According to r²SCAN+rVV10, a t-HfO2 (100) slab in vacuum (P42/nmc, 8 cation layers) (orientation referred to a 3.6 Å × 3.6 Å × 5.2 Å cell, in-plane strain εxx = εyy = +3%, uncovered faces) (remark: not checked against measurements) has a bulk energy change from the unstrained monoclinic (P21/c) phase to the parent crystal at the slab's strain of 179.9 meV per cation.

At the PBEsol on r²SCAN+rVV10 geometries level, an unsupported 6-cation-layer ZrO2 (010) slab cleaved from the antipolar Pbca phase (orientation referred to a 10.1 Å × 5.3 Å × 5.1 Å cell, in-plane strain εxx = εyy = +3%, uncovered faces) (remark: not checked against measurements) shows a bulk energy change from the unstrained monoclinic (P21/c) phase to the parent crystal at the slab's strain of 124.3 meV per cation.